Simulation summary

[PBEsol on HSE06 geometries] alpha-alumina, Mg–N complex (Mg_Al–N_O), charge state 0, total spin 1, approximate point group C1: net spin on all the Al atoms = 0.03 electrons, net spin on all the Mg atoms = 0.02 electrons, net spin on all the N atoms = 1.42 electrons, net spin on all the O atoms = 0.53 electrons
[DD-PBE0 on HSE06 geometries] orthorhombic hafnium oxide (HfO2) (Pca21), Al–H complex (Al_Hf–H_i), charge state -1, total spin 1/2, approximate point group C1 (remark: this charge is never the stable one; the electron may be partly the host's own): net spin on all the Al atoms = 0.00 electrons, net spin on all the H atoms = 0.01 electrons, net spin on all the Hf atoms = 0.63 electrons, net spin on all the O atoms = 0.36 electrons
[DD-PBE0 on HSE06 geometries] aluminum nitride (AlN), Ge–Ge complex (Ge_Al–Ge_Al), spin-1/2 center with charge +1, near-Cs symmetry (remark: this charge is never the stable one): net spin on all the Al atoms = 0.10 electrons, net spin on all the Ge atoms = 0.32 electrons, net spin on all the N atoms = 0.58 electrons
[PBEsol on HSE06 geometries] gallium nitride (GaN), Al–Cd complex (Al_Ga–Cd_Ga), spin-1/2 center with charge 0, near-Cs symmetry: net spin on all the Al atoms = 0.00 electrons, net spin on all the Cd atoms = 0.03 electrons, net spin on all the Ga atoms = 0.01 electrons, net spin on all the N atoms = 0.96 electrons
[PBEsol on HSE06 geometries] C-type yttrium oxide, Al–Al complex (Al_Y–Al_Y), defect charge +1, S = 1/2, Y positions (6 × O, d_avg = 2.28 Å) and (6 × O, d_avg = 2.28 Å), ~C1 point symmetry (remark: a lower, rearranged state exists): net spin on all the Al atoms = -0.01 electrons, net spin on all the O atoms = 1.02 electrons, net spin on all the Y atoms = -0.01 electrons
[r2SCAN on HSE06 geometries] zinc-blende silicon carbide, Al–Al complex (Al_Si–Al_Si), 3C polytype, charge state -1, S = 1/2, approximately C_2v symmetry: net spin on all the Al atoms = 0.05 electrons, net spin on all the C atoms = 0.93 electrons, net spin on all the Si atoms = 0.02 electrons
[HSE06 hybrid DFT] germanium (Ge), Al–N complex (Al_Ge–N_Ge), S = 1/2 center of roughly Cs symmetry in charge state -1, lattice constants from experiment (remark: this charge is never the stable one): net spin on all the Al atoms = 0.01 electrons, net spin on all the Ge atoms = 0.85 electrons, net spin on all the N atoms = 0.14 electrons
[DD-PBE0 on HSE06 geometries] HfSiO4 (I41/amd), Al on Si's site next to F on O's site, charge +1, spin 1/2, about C1 symmetry: net spin on all the Al atoms = 0.00 electrons, net spin on all the F atoms = 0.00 electrons, net spin on all the Hf atoms = -0.02 electrons, net spin on all the O atoms = 1.02 electrons, net spin on all the Si atoms = 0.00 electrons
[PBEsol on HSE06 geometries] HfZrO4 (Pc), Al on Hf's site next to F on O's site, polar orthorhombic phase, Hf and Zr in alternate (001) planes, charge -1, spin 1/2, on the O site with 2 Hf and 1 Zr at a mean 2.11 Å, about C1 symmetry: net spin on all the Al atoms = 0.00 electrons, net spin on all the F atoms = 0.01 electrons, net spin on all the Hf atoms = 0.15 electrons, net spin on all the O atoms = 0.31 electrons, net spin on all the Zr atoms = 0.54 electrons
[HSE06 hybrid DFT] beta-gallium oxide (C2/m), Al–Li complex (Al_Ga–Li_Ga), defect charge -1, S = 1/2, Ga positions (4 × O, d_avg = 1.84 Å) and (6 × O, d_avg = 2.00 Å), ~C1 point symmetry: net spin on all the Al atoms = 0.00 electrons, net spin on all the Ga atoms = -0.02 electrons, net spin on all the Li atoms = 0.00 electrons, net spin on all the O atoms = 1.02 electrons
[DD-PBE0 on HSE06 geometries] h-boron nitride, Al–B complex (Al_B–B_N), S = 1/2 center of roughly Cs symmetry in charge state +3, lattice constants from experiment: net spin on all the Al atoms = 0.11 electrons, net spin on all the B atoms = 0.68 electrons, net spin on all the N atoms = 0.21 electrons
[PBEsol on HSE06 geometries] monoclinic ZrO2 (P21/c), Al on Zr's site next to Sc on Zr's site, charge -1, spin 1/2, about C1 symmetry (remark: this charge is never the stable one): net spin on all the Al atoms = -0.01 electrons, net spin on all the O atoms = 1.04 electrons, net spin on all the Sc atoms = -0.01 electrons, net spin on all the Zr atoms = -0.02 electrons
[DD-PBE0 on HSE06 geometries] rutile TiO2 (P42/mnm), Al on Ti's site next to interstitial H, charge +1, spin 1/2, about C1 symmetry: net spin on all the Al atoms = -0.01 electrons, net spin on all the H atoms = 0.00 electrons, net spin on all the O atoms = 1.06 electrons, net spin on all the Ti atoms = -0.05 electrons